Simulation summary

Pb3Zr2O7 (space group I4/mmm, no. 139) by LAK => calculated direct band gap 2.653 eV
ordered In0.4Ga0.6As (space group C2, no. 5) by GGA-PBEsol => mean atomic volume 25 Å³ per atom
Mg2Sn2S3Se (space group Cm, no. 8) by SevenNet-l3i5 (machine-learned potential) => lowest ω_opt(Γ) (< 0 if imaginary) 39.24 cm^-1
Fe3Co2Ni (space group Cmmm, no. 65), -1.5% uniaxial strain along [100] by GGA-PBEsol => maximum first-shell bond length around iron 3.093 angstrom, mean transverse strain ε_trans 0.591 %
LiAgH2O2 (space group Pma2, no. 28), at 6 GPa by r²SCAN+D3(BJ) => calculated direct band gap 1.541 eV
tetragonal SrRuO3 (space group I4/mcm, no. 140), +3.6% uniaxial strain along [100], other dimensions held by GGA-PBEsol => density of electronic states g(E) within roughly 0.2 eV on either side of the Fermi level 0.573 states/eV per atom, electron spin polarization in an energy window around E_F -20.82 %, maximum spin magnetic moment on a single atom 1.120 μ_B, strain-induced change in total energy 11.98 meV atom⁻¹, uniaxial stress (tension positive) 9.023 GPa [observed: unstrained SrRuO3 (perovskite, Pnma): ordered moment = 1.4 μB (for Ru, neutron diffraction)]
B1 TaC, -0.75% uniaxial strain along [111] by DFT-LDA (remark: doubtful: it includes the strain energy of another functional's geometry) => strain-induced change in total energy -0.737 meV atom⁻¹
Co5Rh (space group Pmm2, no. 25) by r²SCAN => density of electronic states g(E) within roughly 0.4 eV on either side of the Fermi level 0.864 states/eV per atom, electron spin polarization in an energy window around E_F -59.63 %, maximum spin magnetic moment on a single atom 2.024 μ_B
Fe2CoPd (space group Pmmm, no. 47), -0.5% biaxial strain in the (010) plane by GGA-PBEsol => mean atomic volume 12 Å³ per atom
rock-salt CsCl, +2% uniaxial strain along [110], other dimensions held by GGA-PBEsol => strain-induced change in total energy 1.094 meV atom⁻¹, uniaxial stress (tension positive) 0.435 GPa
InGa3Te2Se2 (space group P3m1, no. 156), at 1 GPa by DFT-LDA (remark: doubtful: the gap is so narrow that the bands may be crossed or inverted) => calculated E_g 0.0 eV
W3VSSe7 (space group P3m1) by PBE+D3(BJ) => enthalpy of formation -0.6 eV per atom
Pb2TiHfO6 (space group Pmm2, no. 25) by optB88-vdW => enthalpy of formation -2.8 eV per atom
Ga5AlAs6 (space group C222, no. 21), +2% biaxial strain in the (001) plane by GGA-PBE => maximum first-shell bond length around aluminum 2.502 angstrom, out-of-plane strain ε_⊥ for the (001) orientation -1.795 %
CoAg2Al (space group P3m1, no. 156), -0.75% uniaxial strain along [11-20] by GGA-PBEsol => mean transverse strain ε_trans 0.249 %
TiGe (space group F-43m) by GGA-PBE (remark: doubtful: the cell is unstable against strain in DFT) => C11 51.97 GPa, C12 64.96 GPa, C44 -11.58 GPa
BaSrHf2O6 (space group Pmm2, no. 25), at 3 GPa by GGA-PBEsol => CBM effective mass 0.45 m_0
SbFe7O12 (space group Cm, no. 8) by r²SCAN => magnetization M 0.2 μB per atom
BaCaTi2O6 (space group P4mm, no. 99) by MACE-MPA-0+D3(BJ) (machine-learned potential) => G_VRH 53.26 GPa, polycrystalline Young's modulus (Hill) 140.0 GPa, C11 318.3 GPa, C12 84.44 GPa, C13 81.46 GPa, C33 122.8 GPa
Sc2AlBiO6 (space group R3, no. 146) by MACE-MPA-0 (machine-learned potential) => G_VRH 60.90 GPa, polycrystalline Young's modulus (Hill) 161.5 GPa, C11 259.6 GPa, C12 131.8 GPa, C13 101.6 GPa, C33 217.4 GPa
WMoIrCu (space group Pmm2, no. 25) by SevenNet-0 (machine-learned potential) (remark: without LO-TO splitting) => highest-frequency Γ mode without LO–TO splitting 208 cm^-1
willemite-II Si3N4 (space group I-43d), -4.5% biaxial strain in the (110) plane by PBE+D3(BJ) => one-third of the trace of the high-frequency dielectric tensor 4.632, orientationally averaged refractive index in the long-wavelength limit 2.152 [observed: unstrained Si3N4 (amorphous): electronic permittivity = 4.2, refractive index = 2.008 (at 827 nm)]
La2ScAlO6 (space group P4/mmm) by LAK => mean atomic volume 12 Å³ per atom
ordered Zr0.25Ti0.75O2 (space group C222, no. 21), -1.2% biaxial strain in the (100) plane by GFN1-xTB (tight binding) => strain-induced change in total energy 1.898 meV atom⁻¹, average in-plane normal stress (+ tensile, − compressive) -2.369 GPa
ZrTiV2Co4Si4 (space group Pm, no. 6) by GGA-PBE => density of electronic states g(E) within roughly 0.4 eV on either side of the Fermi level 0.818 states/eV per atom
Zr2NbN3 (space group Cmcm, no. 63) by TPSS => density of electronic states g(E) within roughly 0.4 eV on either side of the Fermi level 0.402 states/eV per atom
CdHgSTe (space group Pmm2, no. 25) by PET-OMAD-S (machine-learned potential) => enthalpy of formation -0.3 eV per atom
CoSO4 (space group Cmcm, no. 63), spins alternating (001) planes by GGA-PBEsol => maximum spin magnetic moment on a single atom 2.669 μ_B [observed: CoSO4 (CrVO4 type, Cmcm): ordered moment = 3.3 μB (for Co)]
Rb2AuGaBr6 (space group Fm-3m, no. 225) by GGA-PBE => density of electronic states g(E) within roughly 0.2 eV on either side of the Fermi level 0.175 states/eV per atom
AgInI4 (space group P-3m1, no. 164) by PBE+D3(BJ) => mean atomic volume 33 Å³ per atom
MoNbTi2O8 (space group C2/m) by GGA-PBEsol => mean atomic volume 11 Å³ per atom
Ta2NbSi6 (space group C222, no. 21) by revTPSS => density of electronic states g(E) within roughly 0.2 eV on either side of the Fermi level 0.369 states/eV per atom